DFT results

| crystal | symmetry | case | method | remark | result |
|---|---|---|---|---|---|
| gas-phase dissociative ionization e⁻ + SnH3Me → SnH3 + CH3⁺ + 2 e⁻ | - | - | PBE0-D3(BJ)//ωB97X-D3(BJ) | not checked against measurements | thermochemical threshold at 0 K 12.83 eV |
| free-standing HfO<sub>2</sub> slab (parent phase: polar orthorhombic Pca21, orientation: (101), cation layers: 8) | - | c as the polar axis, 3 surface oxygen exchanged one-for-one for NH on each side per 36 Å² cell | r2SCAN+rVV10 | not checked against measurements; it may have no barrier to the lower form; only metastable | mean bond length of oxygen with 3 cation neighbours on the positively polarised face 2.11 angstrom; mean net Bader charge of O coordinated to 3 metal atoms at the positive polar face -1.35 e |
| Ru(0001) (clean surface) | - | reaction [C6H5N]H* + Ru(EtCp)(NC4H4) → [C6H5N]Ru(NC4H4)* + EtCpH (Ru(EtCp)(NC4H4) = (ethylcyclopentadienyl)(pyrrolyl)ruthenium) at a full inhibitor layer of aniline (bound by aniline → C6H6N* + ½ H2; 1.9 per nm²), 1.57 nm² surface unit cell | optB88-vdW//r2SCAN+rVV10 | not checked against measurements; a higher saddle may lie on the way; other bonds change too | E<sub>TS</sub> relative to the separated reactants 0.18 eV; energy barrier with respect to the adsorbed state 1.91 eV |
| Zr at the coincidence interface between Cu(111) and bilayer graphene | - | substituting for Cu 0.7 Å from the interface plane, one solute atom per 0.66 nm², matched at 12:13 surface cells, rotated by 16.1°, graphene strained by -1.5% and -1.5% | r2SCAN+rVV10 | not checked against measurements; an idealized interface, with no sites tried inside the graphene | segregation energy ΔE<sub>seg</sub> from a bulk Cu substitutional site (negative if bound) -1.14 eV |
| Al<sub>0.83</sub>Sc<sub>0.17</sub>N (wurtzite), La content 8.33% of cation sites | - | 0 GPa, Al<sub>36</sub>Sc<sub>8</sub>La<sub>4</sub>N<sub>48</sub> quasirandom supercell, single configuration | r2SCAN+rVV10 | - | cell volume per cation 23.37 Å3; c/a ratio 1.563; average internal parameter u 0.3894 |
| α-cristobalite SiO<sub>2</sub>(101) slab with a single-silanol surface coverage of 4.9 per nm² | - | ordered monolayer of the aminosilane C16H21NSi (O-H* + R-SiMe2(NMe2) → O-SiMe2R* + HNMe2, R = biphenyl-4-yl), 2-molecule cell, 2.45 molecules/nm² | optB88-vdW on rev-vdW-DF2 geometries | not checked against measurements | per-molecule reaction energy ΔE<sub>r</sub> (from the uncoated surface and gaseous reactant, ΔE<sub>r</sub> < 0 favorable) -1.68 eV |
| amorphous Si<sub>3</sub>N<sub>4</sub> film surface with NH<sub>2</sub> and NH site densities of 4.3 and 4.3 nm⁻², respectively | - | reaction N-H* + HfCl4 → N-HfCl3* + HCl at a full inhibitor layer of methanesulfonic acid (bound by MeSO3H + NH2* → CH3SO3* + NH3; 3.4 per nm²), at a gas pressure of 10 Pa, in a 1.16 nm² simulation cell | transition-state theory on optB88-vdW//r2SCAN+rVV10 | not checked against measurements; its edge-sharing tetrahedra may be unusually reactive; one patch of a glass that a learned potential made; the slab has a lower form; with estimated vibrations | log10(r<sub>net</sub> / s⁻¹) per site at 150 °C, competing reactions neglected -14.9; log10(r<sub>net</sub> / s⁻¹) per site at 250 °C, competing reactions neglected -10.0; log10(r<sub>net</sub> / s⁻¹) per site at 350 °C, competing reactions neglected -8.3 |
| O vacancy close to the Al<sub>0.25</sub>Ga<sub>0.75</sub>N(0001)/Al<sub>2</sub>O<sub>3</sub> interface | - | 4.8 Å into amorphous Al<sub>2</sub>O<sub>3</sub> from interface 1 (Ga face, (0001), of Al<sub>0.25</sub>Ga<sub>0.75</sub>N), site bonded to 3 Al | HSE06 | one site in one model | net spin magnetic moment in charge state +2 0.00 Bohr magnetons; smallest Al-Al interatomic distance across the vacant site (charge state +2) 4.01 angstrom |
| the reaction CCHCHCHCC* → CHCHCHCC* + C* on Mo/N-terminated β-Mo2N(001) | - | - | harmonic transition-state theory on rev-vdW-DF2 | this method missed its lab check on barriers | log10 of the forward rate constant in s⁻¹ at 200 °C 4.1; log10 of the forward rate constant in s⁻¹ at 300 °C 5.6; log10 of the forward rate constant in s⁻¹ at 400 °C 6.6; log10 k<sub>b</sub> (s⁻¹ per site, unit coverages) at 300 °C -0.2 |
| gaseous RuCpCl(CO) | - | name: carbonylchloro(cyclopentadienyl)ruthenium | ωB97M-V without VV10//ωB97X-D3(BJ) | not checked against measurements | mean static electronic polarizability ⟨α⟩ 17.2 Å3 |
| transition state of the gas-phase reaction Hf(CH3O)3Cp + B(OH)(OSiH3)2 → Hf(OB(OSiH3)2)(CH3O)3 + CpH | - | singlet path; second reactant: a molecular model of boron's hydroxyl; surface modeled: silica | ωB97X-D3(BJ) | another of the model's groups binds in the highest saddle, which may lie too low | interatomic distance R(Hf-C) of the cleaving bond 2.69 angstrom; MBO(Hf–C) for the breaking bond 0.43; interatomic distance R(H-O) of the cleaving bond 1.24 angstrom; MBO(H–O) for the breaking bond 0.39; forming Hf–O bond length 2.21 angstrom; Mayer bond index for the forming Hf-O bond 0.50 |
| splitting of surface-bound CH<sub>4</sub> into surface-bound CH<sub>3</sub> and H on the Al/Ni-terminated (110) face of NiAl already carrying 12.8 adsorbed aluminum atoms per square nanometer | - | 0.94 nm² surface supercell | rev-vdW-DF2 | not checked against measurements; the surface itself rearranges | ΔE of reaction with adsorbates at infinite separation 0.16 eV |
| single interstitial Cu atom in a-HfSiO<sub>4</sub> | - | q = +1, mean over supercells | DD-PBE0 on r2SCAN geometries | not checked against measurements; a learned potential made the glass | barrier for 10 Å migration out of its deepest site 1.03 eV |
| anti-rutile dititanium nitride | - | - | RPBE + Boltzmann transport | the same calculation in r2SCAN missed its lab check | electrical resistivity due to phonon scattering at 373 K, current along a 51.8 μΩ cm; ρ<sub>c</sub>(373 K), phonon-limited 19.1 μΩ cm; phonon-limited electrical resistivity at 373 K, averaged over directions 33.0 μΩ cm |
| reaction Al(OH)<sub>2</sub>(H<sub>2</sub>O)-NHAl(OH)<sub>2</sub>(H<sub>2</sub>O) + HO<sub>2</sub>⁻ (aq, Al-N cleavage, anion O-O bond kept, AlN cluster model) | - | with 3 extra explicit water molecules and 1 M etchant, route where the new group first attaches to the metal | B3LYP-D4/C-PCM | this method missed its lab check; the metal has fewer neighbors than in many solids, so may react far more easily than its film; the metal may hold too few waters; ωB97M-V's barriers on metals are below measured ones; forms with a further bridge, which can be much lower, were left out | Gibbs free energy increase at 25 °C between the two points that define the ωB97M-V barrier 69.2 kJ/mol |
| *NH<sub>3</sub> + *I → *NH<sub>2</sub> + *HI on MoSi<sub>2</sub>(10-11) (hexagonal, Si-terminated) | - | - | rev-vdW-DF2 | not checked against measurements; the surface itself rearranges | ΔE of reaction with adsorbates at infinite separation 0.95 eV |
| electron-induced dipolar dissociation of gaseous IrOCl<sub>2</sub> into Cl⁻ and IrOCl⁺ | - | - | ωB97M-V//ωB97X-D3(BJ) | not checked against measurements | thermochemical threshold at 0 K 9.47 eV |
| amorphous multicomponent oxide with In, Ga and Zn cations in a mole ratio of 2:1:1 | - | O atom (bonded to 1 Ga and 3 Zn; 3.51 Å from the defect) at an O vacancy holding one H (charge +1; as H on metal; the missing O was bonded to 1 In, 1 Ga and 1 Zn; nearest metals Zn at 1.7 Å, In at 2.1 Å, Ga at 2.5 Å, Ga at 3.0 Å and Zn at 3.6 Å) | HSE06 on r2SCAN geometries | such values missed their lab check; a learned potential made the glass; includes a lasting rearrangement of the glass | electric quadrupole coupling constant C_Q of the O-17 nucleus 3.09 MHz |
| gas-phase reaction LaCl2(NCO) → LaCl2 + NCO | - | - | ωB97M(2)//PBE0-D3(BJ) | not checked against measurements | bond dissociation enthalpy at 298 K 510.5 kJ/mol |
| bare TiN(100) | - | inhibitor layer of chlorotrimethylsilane (bound by SiMe3Cl → SiC3H9* + Cl*), 1.78 nm² cell | rev-vdW-DF2//r2SCAN+rVV10 | r2SCAN+rVV10 missed its lab check on layers' densities and losses; its electronic state is in doubt | stepwise reaction energy per added molecule for a coverage increase from 0 to 0.6 molecules/nm² -0.68 eV; stepwise reaction energy per added molecule for a coverage increase from 0.6 to 1.1 molecules/nm² -0.62 eV; stepwise reaction energy per added molecule for a coverage increase from 1.1 to 1.7 molecules/nm² -0.46 eV; stepwise reaction energy per added molecule for a coverage increase from 1.7 to 2.2 molecules/nm² -0.24 eV; stepwise reaction energy per added molecule for a coverage increase from 2.2 to 2.8 molecules/nm² 1.95 eV |
| O at an interstitial site in low-density amorphous InGaZnO<sub>4</sub>, ρ = 5.53 g cm⁻³ | - | charge -2, as an oxide ion, with O bonded to Ga at 1.83 Å, In at 2.12 Å, In at 2.27 Å | r2SCAN | a learned potential made the glass | wavenumber of the highest harmonic normal mode of the defect in a frozen host 652 1/cm; net Bader charge of that oxygen atom -1.32 e |
| Gd-substituted polar orthorhombic Hf<sub>0.25</sub>Zr<sub>0.75</sub>O<sub>2</sub> with Gd on 12.5% of cation sites and 3.12% of the O sites vacant to compensate it | - | mechanically free, single Zr<sub>21</sub>Hf<sub>7</sub>Gd<sub>4</sub>O<sub>62</sub> SQS, monodomain, long axis as 1, polarization as 3, sign of P taken from the fluorite reference | r2SCAN+rVV10 | not checked against measurements; the polar phase is strongly distorted; a more distorted form of the stress-free polar phase is lower; linear only in small strains; functionals disagree widely | e33 -1.14 C m⁻² |
| the gas-phase dissociative ionization e⁻ + Te(OH)(OEt) → Te(OH)⁺ + OEt + 2 e⁻ | - | - | ωB97M-V//ωB97X-D3(BJ) | not checked against measurements; a structure keeps a stray imaginary mode | thermochemical threshold at 0 K 10.89 eV |
| diamond cubic Si | Fd-3m | Mo on Si's site, net spin 2 μB at charge 0 and 1 μB at charge -1 | HISS | one charge would lose its carrier to a band; such values missed their lab check | PL FWHM (0 K, hole capture, initial charge -1) 0.12 eV |
| a layer of atomic H on the Al-terminated RuAl(100) surface | - | 9.8 H atoms/nm² | r2SCAN+rVV10 on rescaled rev-vdW-DF2 geometries | the same calculation in rev-vdW-DF2 missed its lab check on pure metals | mean adsorption energy per H atom (H taken from gaseous ½ H2, negative if exothermic) -0.20 eV |
| the reaction HCOOH* → HCO* + OH* on Mo(110) precovered with 2.7 CH2CHCH2 per nm² | - | 1.12 nm² cell | RPBE//rev-vdW-DF2 | - | E<sub>a</sub>,rev (from separately adsorbed products) 1.79 eV; TS energy vs. gas-phase reactant 0.04 eV; ΔΔE_TS (covered − clean, each vs. gas phase) 0.50 eV |
| ordinary bond between two C atoms close to where SiO<sub>2</sub> meets the polar faces of 4H-SiC (interface model 4) | - | 1.1 Å deep in 4H-SiC, interface 1, Si-face (0001) 4H-SiC/SiO<sub>2</sub> | HSE06 | one site in one model; one charge is only metastable; this method missed its lab check | thermodynamic charge-state transition energy (0/-1) measured from the valence band top of 4H-SiC 4.35 eV; thermodynamic charge-state transition energy (0/-2) measured from the valence band top of 4H-SiC 4.03 eV; thermodynamic charge-state transition energy (-1/-2) measured from the valence band top of 4H-SiC 3.71 eV |
| oxidative attack of HO<sub>2</sub>⁻ on the Ge–H bond of the germanium model cluster Ge(GeH<sub>3</sub>)(OH)<sub>2</sub>-H in water | - | 3 additional explicit water molecules, 1 M etchant, single-step oxidation, alternative to the lowest pathway found | ωB97M-V/SMD//B3LYP-D4 | this method missed its lab check; probably too high, as this functional overestimates saddles with a long O-O bond; ωB97M-V's barriers for Ge and SiGe are far above those from measured etch rates | largest free energy barrier at 25 °C measured from the reactants or any preceding minimum 128.7 kJ/mol |
| gas-phase reaction B(tBu)Cl2 → BCl2 + tBu | - | - | a collision-limit estimate on ωB97M-V//PBE0-D3(BJ) | not checked against measurements | log10 of the upper-bound first-order rate constant (s⁻¹) in the high-pressure limit at 200 °C -25.4; log10 of the upper-bound first-order rate constant (s⁻¹) in the high-pressure limit at 300 °C -17.5; log10 of the upper-bound first-order rate constant (s⁻¹) in the high-pressure limit at 400 °C -12.0 |
| 4H-silicon carbide | P6<sub>3</sub>mc | carbon-site beryllium (Be<sub>C</sub>), 4H polytype, quasicubic carbon site, -2 charge state, without phonon-electron scattering, orientational average | r2SCAN + T-matrix and Boltzmann transport | this method missed its lab check on dopants that give free carriers; the defect's scattering is probably a little low; the change in the bonds probably reaches beyond the atoms calculated | lattice thermal conductivity at 300 K for a defect concentration of 1 × 10¹⁷ cm⁻³ 428 W/mK; lattice thermal conductivity κ<sub>L</sub> (300 K, 1e18 defects/cm³) 424 W/mK; κ<sub>lat</sub>(300 K) at a defect concentration of 1×10¹⁹ cm⁻³ 393 W/mK; phonon thermal conductivity at 300 K and a defect density of 1 × 10²⁰ cm⁻³ 275 W/mK; 300 K lattice thermal conductivity at a defect density of 1E21 cm-3 130 W/mK |
| the gas-phase dissociation HfI2⁺ → HfI⁺ + I | - | - | ωB97M-V//ωB97X-D3(BJ) | not checked against measurements; includes a large, rough spin-orbit shift; spin-contaminated | energy change on dissociation at 0 K 3.14 eV |
| amorphous In-Ga-Zn oxide (In:Ga:Zn = 5:1:6) | - | O atom (bonded to 3 In and 1 Zn at 2.11 to 2.14 Å), defect-free, quenched sample 4 | HSE06 on r2SCAN geometries | such values missed their lab check; a learned potential made the glass | electric quadrupole coupling constant C_Q of the O-17 nucleus -3.90 MHz |